Si on Hf's site near the interface of amorphous HfO2 on amorphous In3GaZn2O8 (0.2 Å into the amorphous In3GaZn2O8 from interface 1, at a site bonded to 6 O) was studied in r2SCAN meta-GGA (remark: one site in one model; one charge is only metastable; the glass itself may hold the carrier; includes a wider rearrangement of the stack; the same calculation in HSE06 missed its lab check), where its transition level above valence band of amorphous In3GaZn2O8 (+1/0) equals -0.40 eV.
Al on In's site near the interface of amorphous Al2O3 on amorphous In3GaZn2O8 (0.1 Å into the amorphous Al2O3 from interface 1) was studied in r2SCAN meta-GGA (remark: one site in one model; one charge is only metastable; the glass itself may hold the carrier; involves a charge at which the stack's own anions bond to each other; the same calculation in HSE06 missed its lab check), where its transition level above valence band of amorphous In3GaZn2O8 (+2/+1) equals 0.08 eV and its transition level above valence band of amorphous In3GaZn2O8 (+2/0) equals 0.05 eV.